First-principles data

the aqueous cleavage of the Ga-As bond of Ga(OH)2(H2O)-AsH2 (a cluster model of GaAs) by HBr, 3 further explicit waters, etchant at 1 mol/L, its parts already together, a path on which the metal first binds the new group by ωB97M-V/C-PCM//B3LYP-D4 (remark: this method missed its lab check; in ωB97M-V/SMD it lies below a neighboring minimum, so is no barrier from that side; includes the metal's uptake of water; the metal may hold too few waters) -> Gibbs free energy of TS3 (Ga-As bond cleavage) relative to the separated reactants at 25 °C -14.1 kJ/mol
fluorinated monoclinic HfO2(001), with 7.6 bridging F per nm², recoil ejection of F from the surface, kick 25° from the outward normal at a random open azimuth to the F atom, which has 2 F-Hf bonds to the surface and is outermost, 1.06 nm² cell at 0 K by r2SCAN molecular dynamics (remark: not checked against measurements; the fragment may still share charge with the slab where its flight was stopped) -> critical recoil energy 9.57 eV, minimum recoil energy for ejection over the removal energy at frozen geometry 1.30